DFT results

MACE-MPA-0 (machine-learned potential) gives the Y2Ge3N4O3 (100) surface (space group P-42_1m) (7.8 Å slab) a surface energy γ of 1.51 J/m².